Calculated properties

SiH2C(CH3)(NCH3)2(ads) → SiHC(CH3)(NCH3)2(ads) + H(ads) on NiSi(010) (Ni/Si termination, b < a < c) was studied in rev-vdW-DF2 (remark: this method missed its lab check), where its activation energy from the adsorbed reactant equals 0.46 eV.
Within optB88-vdW//rev-vdW-DF2, the dissociation of adsorbed NH into adsorbed H and N on Al/Ru-terminated RuAl(110) (remark: the same calculation in rev-vdW-DF2 missed its lab check) is found to have an activation energy from the adsorbed reactant of 1.29 eV.
Within optB88-vdW//rev-vdW-DF2, the surface reaction AlCl3* → AlCl2* + Cl* over Al3Sc(111) (Al/Sc termination) at an acac coverage of 2.5 per nm² (2.03 nm² cell, acac: acetylacetonate) (remark: the same calculation in rev-vdW-DF2 missed its lab check on clean surfaces' barriers; the layer rearranges into a higher form than its reference, and a lower one may exist; the barrier may be too high, as the path starts above the reactants' lowest state) is found to have an activation energy from the adsorbed reactant of 0.63 eV.
Within optB88-vdW//rev-vdW-DF2, surface Al–CH3CH(CH2)CH3 bond scission, Al(CH3CH(CH2)CH3)2(CH2CHCH2)* → Al(CH3CH(CH2)CH3)(CH2CHCH2)* + CH3CH(CH2)CH3*, on the Al-terminated (100) surface of NiAl (remark: the same calculation in rev-vdW-DF2 missed its lab check) is found to have an activation energy from the adsorbed reactant of 0.44 eV and a transition-state energy referenced to the vapor-phase reactant of -2.75 eV.
the reaction CH2* → CH* + H* on Al/Cu-terminated η2-CuAl(001) (axes b < c < a) was studied in r²SCAN+rVV10//rev-vdW-DF2 (remark: the same calculation in rev-vdW-DF2 missed its lab check), where its activation energy from the adsorbed reactant equals 1.44 eV.
SiH4* → SiH3* + H* on acac-precovered Ir(111) (1.9 acac/nm²) (1.61 nm² cell, acac: acetylacetonate) was studied in rev-vdW-DF2 (remark: this method missed its lab check on clean surfaces' barriers; an adsorbed state may be short-lived; it may split as it lands; the path may rise further; only an estimate, as no saddle converged), where its activation energy from the adsorbed reactant equals 0.23 eV.
Within optB88-vdW//rev-vdW-DF2, the reaction Nb(CH3)3Cl2* → Nb(CH3)2Cl2* + CH3* on Si-terminated NbSi2(10-12) precovered with 9.8 H per nm² (1.53 nm² cell) (remark: the same calculation in rev-vdW-DF2 missed its lab check on clean surfaces' barriers; the layer rearranges into a higher form than its reference, and a lower one may exist) is found to have an activation energy from the adsorbed reactant of 0.19 eV, a transition-state energy referenced to the vapor-phase reactant of -0.77 eV and a transition-state energy relative to that on the clean surface, both referenced to the gas phase of 0.63 eV.
the reaction IrF* → Ir* + F* on Si-terminated IrSi(011) (axes b < a < c) precovered with 5.1 F per nm² (1.57 nm² cell) was studied in RPBE//rev-vdW-DF2 (remark: the surface itself rearranges), where its activation energy from the adsorbed reactant equals 0.59 eV.
the reaction Al(N(CH3)2)2(acac)* → Al(N(CH3)2)2* + acac* on Al-terminated Ni2Al3(10-11) (acac: acetylacetonate) was studied in optB88-vdW//rev-vdW-DF2 (remark: the same calculation in rev-vdW-DF2 missed its lab check; the saddle has no imaginary mode on a rigid slab), where its activation energy from the adsorbed reactant equals 0.97 eV and its transition-state energy referenced to the vapor-phase reactant equals -2.76 eV.
the surface reaction SiCl3CH3_ads → SiCl2CH3_ads + Cl_ads on single-crystal Co(0001) was studied in r²SCAN+rVV10//rev-vdW-DF2 (remark: the same calculation in rev-vdW-DF2 missed its lab check; further bonds break past the saddle), where its activation energy from the adsorbed reactant equals 0.70 eV and its transition-state energy referenced to the vapor-phase reactant equals 0.11 eV.
the reaction Si2H6* → 2 SiH3* on Si-terminated tetragonal WSi2(112) precovered with 9.6 CO per nm² (1.24 nm² cell) was studied in optB88-vdW//rev-vdW-DF2 (remark: the same calculation in rev-vdW-DF2 missed its lab check on clean surfaces' barriers; the surface itself rearranges; the layer rearranges into a lower form than its reference; an adsorbed state may be short-lived; the layer has a lower arrangement that the search missed; the saddle has no imaginary mode on a rigid slab; counts from the reactant's rearranged layer; the top may be too high, as its layer is in a higher form than the reactant's; the search may have missed a lower arrangement of the layer; may include a further rebuilding of the surface; the layer is metastable; DFT didn't follow the whole path), where its activation energy from the adsorbed reactant equals 1.58 eV.
the reaction Mo(PhEt)2* → Mo(PhEt)* + PhEt* on Mo(110) precovered with 1.1 PhEt per nm² (1.75 nm² cell, PhEt: ethylbenzene) was studied in RPBE//rev-vdW-DF2 (remark: only an estimate, as no saddle converged; the reactant is unbound in this method, so this means little), where its activation energy from the adsorbed reactant equals 1.05 eV.